First-principles data

[rev-vdW-DF2] α-cristobalite SiO2(101) slab bearing 4.9 single silanols (≡Si-OH) per square nanometer of surface, band of the bend of OH bonded to Si (mixed with the skeletal bend at CH bonded to two C and Hf; the lower in wavenumber of 2 such; one mode per cell) at the reacting site after the step O-H* + Hf(MeCp)2Me(OMe) → O-Hf(MeCp)2(OMe)* + CH4, 1.6 nm² cell (remark: not checked against measurements; the product may have lower forms): I_IR per cell (E ⊥ surface) = 34 km/mol
[DD-PBE0 on HSE06 geometries] m-HfO2, F–Y complex (F_O–Y_Hf), charge -1, spin 1/2, on the O site with 3 Hf at a mean 2.08 Å, about C1 symmetry: spin population summed over all F atoms = 0.01 electrons, spin population summed over all Hf atoms = 0.63 electrons, spin population summed over all O atoms = 0.36 electrons, spin population summed over all Y atoms = 0.00 electrons